{"formula": "Ga2Al2TeSe5", "sg": "P1", "xc": "evGW0@r²SCAN", "theoretical band gap [eV]": 2.39}
{"formula": "ScMn₆Ge₆", "sg": "P6/mmm", "case": "antimony-on-germanium substitution (Sb(Ge)) (site 3 of 3), 1-in-18 replacement", "xc": "DFT-r2SCAN", "substitution energy [eV]": 0.10}
{"formula": "FeP4", "sg": "C2221", "xc": "DFT-HSE06", "theoretical smallest valence-to-conduction band gap at the same k-point [eV]": 2.182, "lab value": "FeP4 (monoclinic, P21/c): band gap 0.32 eV (300 K, thermal gap, twice the resistivity activation energy, resistivity vs temperature)"}
{"formula": "Ca₂NiSn₂", "sg": "C2/m", "case": "arsenic-on-tin substitution (As(Sn)) (9-fold site), 1-in-12 replacement", "xc": "DFT-HSE06", "density of electronic states g(E) within roughly 0.4 eV on either side of the Fermi level [states/eV per atom]": 0.374}
{"formula": "(1 0 0)-oriented Mg₂Si surface", "sg": "P4/nmm", "case": "6.2 Å thick layer", "xc": "mBEEF", "electron work function [eV]": 4.06}
{"formula": "Ba2La2CoTe2O12", "sg": "R-3", "case": "neutral O vacancy (next to 1 Co and 1 Te), 38-atom cell", "xc": "DFT-r2SCAN", "maximum atomic displacement in the host lattice [Å]": 0.864}
{"formula": "PdAl₂", "sg": "Fm-3m", "case": "calcium-on-palladium substitution (Ca(Pd)), dopant: Ca, 5%", "xc": "DFT-HSE06", "density of electronic states g(E) within roughly 0.4 eV on either side of the Fermi level [states/eV per atom]": 0.288}
{"formula": "Nb₂Cu₃Al", "sg": "P6₃/mmc", "xc": "DFT-PBEsol", "total magnetic moment per atom [μ_B/atom]": 0.12}